BaTi6O13 (P-1), Al on Ti's site by the study of a defect (r²SCAN, against HSE06's band edges) → defect formation enthalpy at mid-gap EF under the growth conditions most favourable to the defect 0.62 eV
PbMg12Cd3Te16 (I-43m), (321) surface by r²SCAN (remark: may be polar) → γ_surf 0.47 J/m2
(110)-oriented Hg₂SnS₂Br₂ surface (P2₁/c, No. 14) by r²SCAN+rVV10 → γ_surf 0.30 J/m2
Ta₃Pt (Pm3̄n, No. 223) by r²SCAN → average surface energy of the equilibrium crystal shape 2.82 J/m2, flatness of the Wulff polyhedron 1, degree of elongation of the equilibrium particle shape 1, sphericity of the Wulff shape 0.98, 5 nm particle formation energy -0.088 eV atom⁻¹
YNiSi₃ (Cmmm, No. 65) by r²SCAN, Reuss's bound at 300 K → r2SCAN Reuss-averaged bulk modulus at 300 K 121.0 GPa
Mg₂InSbN₄ (Pmn2₁, No. 31), substitutional O on the N site by the study of a defect (r²SCAN, against HSE06's band edges) → defect formation enthalpy at mid-gap EF under the growth conditions most favourable to the defect 0.64 eV
NaCdSbS3 (C2/c) by HISS → HISS-predicted energy gap 2.74 eV, computed difference between the lowest direct and fundamental band gaps (E_dir − Eg) in HISS 0.18 eV
HfCuSi (I4/mmm) by r²SCAN with the RPA's correction → average vacancy-set energy with RPA correction 2.46 eV
Be₁₆Ge₁₅SbAs₃₂ (P4̄, No. 81) by r²SCANh → V/N 19.8 Å3/atom
(102)-oriented ScSnO surface (P4/nmm, No. 129) by r²SCAN → Ead (intact NH₃, r2SCAN) -1.26 eV
(001)-oriented Ti₃VMo surface (C2/m, No. 12) by r²SCAN → γ_surf 2.19 J/m2
CsScS₂ (P6₃/mmc, No. 194) by HSE06 → computed E_gap 2.69 eV
Y₂HfS₅ (Pnma, No. 62) by r²SCAN+rVV10 → shear elastic modulus 52 GPa, Young's modulus 131 GPa
ZrNbO₄F (P222₁, No. 17) by r²SCAN+rVV10 → ΔEf -3.38 eV atom⁻¹
Ga2V3O8 (P63mc) by r²SCAN → largest atomic magnetic moment 1.31 μ_B, saturation magnetic polarisation Js 0.00 T, energy change from FM to the most stable non-FM ordering -8 meV per magnetic atom
fergusonite LaNbO₄ by r²SCAN+rVV10 → calculated density 5.94 g/cc, energy of cohesion 7.20 eV atom⁻¹ [experimental value: density 5.906 g/cm³ (monoclinic, powder, X-ray density, XRD unit cell)]